Simulation summary

Calculations on one impact of a neutral 25 eV O atom on restructured bare β-Si₃N₄(0001) surface (incident along the normal, aimed at a point 0.1 Å from the highest Si atom, on a line that passes 0.10 Å from Si 0.6 Å below the top and 1.66 Å from N at the top, slab at 0 K, depths below the host's highest atom, negative above it) with r²SCAN molecular dynamics (remark: one trajectory, not a mean) yield a projectile kinetic energy at 28.7 fs of 3.44 eV, a projectile kinetic energy at 39.3 fs of 3.30 eV and a projectile kinetic energy at 49.4 fs of 3.14 eV.
With r²SCAN molecular dynamics, we obtain for one impact of a neutral 35 eV Ar atom on bare MgO(100) surface (incident along the normal, aimed at a point 0.1 Å from the highest atom, which is O, on a line that passes 0.09 Å from O at the top and 0.10 Å from Mg 2.1 Å below the top, slab at 0 K, at the moment of the greatest force on the projectile) (remark: the total energy wasn't well conserved; one trajectory, not a mean) an instantaneous projectile kinetic energy of 17.16 eV.
Calculations on one impact of a neutral 5 eV H atom on Si(100)-(2×1), with one H on each dimer atom (incident along the normal, aimed at a point 0.1 Å from the highest Si atom, on a line that passes 0.58 Å from H 1.4 Å above the top and 0.10 Å from Si at the top, slab at 0 K, at the moment of the greatest force on the projectile) with r²SCAN molecular dynamics (remark: the total energy wasn't well conserved; one trajectory, not a mean) yield an instantaneous projectile kinetic energy of 1.29 eV.
With r²SCAN molecular dynamics, we obtain for one impact of a neutral 50 eV Ar atom on α-cristobalite SiO₂(101) surface with 4.9 F atoms per nm² (incident along the normal, on a line that passes 0.67 Å from F 0.9 Å above the top and 1.21 Å from Si 0.6 Å below the top, slab at 0 K, depths below the host's highest atom, negative above it) (remark: one trajectory, not a mean) a projectile kinetic energy at 26.6 fs of 19.08 eV, a projectile kinetic energy at 33.4 fs of 15.89 eV, a projectile kinetic energy at 66.1 fs of 1.40 eV, a projectile kinetic energy at 112.8 fs of 2.19 eV, a projectile kinetic energy at 132.6 fs of 2.70 eV and a projectile kinetic energy at 169.2 fs of 2.76 eV.